According to rigid-ion Morse (force field), delafossite CuAlO2 in R-3m has a relative energy vs. the R3m polymorph of 51.69 meV/atom. According to LDA, 6H-SiC (started as P63mc) (remark: doubtful: it includes the strain energy of another functional's geometry) has a relative energy vs. the R3m polymorph of -0.69 meV/atom. At the r²SCAN level, SrTiO3 in Amm2 (remark: doubtful: it includes the strain energy of another functional's geometry) shows a relative energy vs. the R3m polymorph of 0.50 meV/atom. According to LDA, monoclinic InSe in C2/m (remark: doubtful: it includes the strain energy of another functional's geometry) has a relative energy vs. the R3m polymorph of 3.15 meV/atom. According to GFN1-xTB (tight binding), ordered Sn0.5Ge0.5 in P63mc has a relative energy vs. the R3m polymorph of -44.65 meV/atom. At the GGA-PBE level, ordered Mg0.5Cd0.5Te in P-4m2 shows a relative energy vs. the R3m polymorph of 0.48 meV/atom. According to GGA-PBE, BiSb in P63mc (remark: doubtful: it includes the strain energy of another functional's geometry) has a relative energy vs. the R3m polymorph of 134.4 meV/atom. According to GGA-PBE, 4H-ZnS has a relative energy vs. the R3m polymorph of 0.51 meV/atom. At the PET-OMat-S (machine-learned potential) level, WS2 in Pa-3 (remark: doubtful: it includes the strain energy of another functional's geometry) shows a relative energy vs. the R3m polymorph of 660.9 meV/atom. According to r²SCAN, cubic KNbO3 (remark: doubtful: it includes the strain energy of another functional's geometry) has a relative energy vs. the R3m polymorph of 6.96 meV/atom. According to revTPSS, ordered Si0.5Sn0.5 in P63/mmc (remark: doubtful: it includes the strain energy of another functional's geometry) has a relative energy vs. the R3m polymorph of 132.7 meV/atom. According to r²SCAN, CuAsSe2 in I-42d (remark: doubtful: it includes the strain energy of another functional's geometry) has a relative energy vs. the R3m polymorph of 44.71 meV/atom.